DFT results

B3LYP-D4/C-PCM run on first TS in the Sn-O bond-breaking reaction of HF2⁻(aq) with the SnO2 model cluster Sn(OH)3-OSn(OH)3, 2 further explicit waters, etchant at 1 mol/L, a path on which the metal first binds the new group; at this point: Sn-F forms and H transfer finished: Sn-O distance (bond to the leaving group) = 2.134 Å, magnitude of the imaginary frequency = 44 cm-1, Sn-F distance (forming bond) = 3.168 Å, angle between the forming bond and the bond to the leaving group = 85 degrees
B3LYP-D4/C-PCM run on the first transition state in the aqueous cleavage of the Sn-O bond of SnF3-OSi(OH)3 (a cluster model of a silicate of Sn) by HCl, 3 further explicit waters, etchant at 1 mol/L, its parts already together, a path on which the metal first binds the new group; at this point: Sn-Cl forms finished: Sn-O distance (bond to the leaving group) = 1.978 Å, magnitude of the imaginary frequency = 104 cm-1, Sn-Cl distance (forming bond) = 2.987 Å, angle between the forming bond and the bond to the leaving group = 86 degrees
B3LYP-D4/C-PCM run on first TS of the aqueous Sn(OH)-OSnOH + HCl reaction (Sn-O bond breaking, cluster model of SnO), 3 further explicit waters, etchant at 1 mol/L, its parts already together, a path on which the metal first binds the new group; at this point: Sn-Cl forms, Sn-O breaks and H transfer finished: Sn-O distance (bond to the leaving group) = 2.168 Å, magnitude of the imaginary frequency = 699 cm-1, Sn-Cl distance (forming bond) = 3.218 Å, angle between the forming bond and the bond to the leaving group = 68 degrees